1. Bi3 Ca1 Mg3 (space group R-3), neutral oxygen interstitial defect, 28-atom supercell: r2SCAN meta-GGA electronic DOS in a window of about ±0.4 eV centered on the Fermi energy 0.293 states/eV per atom
2. Ga1 Ni4 Pt4 (space group I4/mmm): HSE06 hybrid DFT electronic DOS in a window of about ±0.2 eV centered on the Fermi energy 0.340 states/eV per atom, spin polarization P close to the Fermi level -41.46 %, maximum local spin moment 1.001 μ_B
3. zinc-blende CdSe, germanium-for-cadmium substitution, 1-in-16 replacement: r2SCAN meta-GGA calculated maximum gap around the Fermi energy 0.822 eV, calculated occupied-unoccupied gap 0.822 eV [observed: undoped CdSe (sphalerite, F-43m): band gap = 1.7 eV (300 K, direct)]
4. N2 O1 Zr2 (space group I4/mmm), (100) surface, film 12.0 angstroms in thickness: DFT-LDA electron affinity χ 3.14 eV
5. ordered HfSSe0.5Te0.5 (space group Pm), two-dimensional (2D) nanosheet, thickness 1 layer: DFT-LDA (remark: doubtful: it includes the strain energy of another functional's geometry) E_f -1.31 eV per atom
6. chalcopyrite AgAlS2, tungsten-for-aluminum substitution, 1-in-10 replacement: HSE06 hybrid DFT substitution energy E_sub 4.48 eV
7. Ca2 Mn2 O2 S1 Se1 (space group P1), neutral selenium vacancy, 32-atom supercell, referenced to the pure elements: DFT (PBEsol) (remark: doubtful: it relaxed to a cell whose proportions differ from the given one's by over 8%) ΔEf 3.70 eV
8. Ca1 Ge1 Pt1 (space group P2_1/c): r2SCAN+SOC (remark: doubtful: it includes the strain energy of another functional's geometry) E_f -0.95 eV per atom